Calculated properties

crystal, method, remark, energy change on adsorbing a free atom at the step's foot (negative if bound) [eV]
single Ru adatom at a square-microfacet (A-type) step on the Rh(111) surface, GGA-PBEsol, the same calculation in r2SCAN+rVV10 missed its lab check on metal adatoms; functionals disagree on its spin, -6.763